Calculated properties

| crystal | space group | system | functional | remark | result | measured |
|---|---|---|---|---|---|---|
| In2PI | R3m | 0.5 GPa | PBE+D3(BJ) | - | change in volume -2.243 % | - |
| LiCuSb | P6_3mc | - | GGA-PBE | - | calculated band gap 0.00 eV | - |
| Cd4CCl4 | I4/mmm | - | r²SCAN | - | volume 19.4 Å³ per atom | - |
| Mn3AsO7 | R3m | - | PBE+U | - | volume 12.8 Å³ per atom | - |
| KLaZrTiO6 | P2/m | 6 GPa | GGA-PBEsol | - | volume 12.4 Å³ per atom | - |
| ordered MgGe0.5Si0.5O3 | R3 | -1.2% (0001) biaxial strain | r2SCAN+D3(BJ) | - | hole mass (harmonic mean over directions) 1.849 m_e | - |
| Al2TeSe | R3m | - | SCAN | doubtful: it includes the strain energy of another functional's geometry | energy of formation -0.59 eV per atom | - |
| ordered HfS1.2Se0.4Te0.4 | Cm | under uniaxial strain of +2% in the [100] direction, other dimensions fixed | optB88-vdW | - | calculated band gap 0.00 eV | - |
| ordered Sc0.8Al0.2N | Immm | +2.4% (010) biaxial strain | GGA-PBEsol | - | longest distance from N to its first shell of neighbours 2.298 Å; strain normal to the (010) plane -1.326 % | - |
| SrNi2Ge2 | I4/mmm | on the lattice of CaNi2Ge2 | GGA-PBEsol | - | density of states within about 0.2 eV of the Fermi level 0.643 states/eV per atom | - |
| ordered W0.5Mo0.5Sb | P-6m2 | - | GGA-PBE | - | lattice constant a 3.571 Å; lattice constant c 7.255 Å; density 10.85 g/cm³; mean distance to the nearest neighbour 2.744 Å; shortest distance from Sb to its first shell of neighbours 2.743 Å; longest distance from Sb to its first shell of neighbours 2.749 Å | - |
| L10 NiCu | P4/mmm | - | MACE-MPA-0 (machine-learned potential) | - | volume 11.5 Å³ per atom | - |
| ZrTi2Si3O12 | P1 | - | GGA-PBEsol | - | energy of formation -2.99 eV per atom | - |
| Ga2AlNP2 | Imm2 | - | GGA-PBE | - | energy of formation -0.42 eV per atom | - |
| InSc2N3 | P-3m1 | on the lattice of YSc2N3 | PET-MAD-S 1.6+D3(BJ) (machine-learned potential) | - | shear modulus (Hill average) 108.7 GPa; Young's modulus (Hill average) 264.5 GPa; elastic constant C11 338.4 GPa; elastic constant C12 76.15 GPa; elastic constant C13 54.15 GPa; elastic constant C33 356.3 GPa | - |
| rhombohedral Al4C3 | R-3m | +1.5% biaxial strain in the (0001) plane | HSE | - | calculated smallest direct gap 2.890 eV | - |
| Cs2Sn2Cl3Br3 | Pmmm | - | r²SCAN | doubtful: it includes the strain energy of another functional's geometry | energy relative to the P-4m2 order -3.162 meV/atom | - |
| MnAl2Te4 | Fmm2 | - | GGA-PBE | doubtful | hole mass (harmonic mean over directions) 0.355 m_e | - |
| PdCo3GeSi3 | Pm | - | r²SCAN | - | volume 12.6 Å³ per atom | - |
| BaPbPI | Pmm2 | at 2 GPa | GGA-PBE | - | volume 44.0 Å³ per atom | - |
| rock-salt NaCl | - | - | r²SCAN | - | melting point 1040 K | melting point 1070 K |
| Ga2AlN3 | P3m1 | under biaxial strain of +1.6% in the (10-10) plane, other dimensions fixed | GGA-PBEsol | - | energy relative to the unstrained cell 7.732 meV/atom; mean in-plane stress, positive in tension 6.956 GPa | - |
| PbSnSe2Te | - | 2D sheet | rVV10 | - | energy of formation -0.18 eV per atom | - |
| SiO2 | Fddd | under biaxial strain of +1% in the (001) plane, other dimensions fixed | BLYP | - | hole mass (harmonic mean over directions) 2.485 m_e; energy relative to the unstrained cell 2.033 meV/atom; mean in-plane stress, positive in tension 2.231 GPa | - |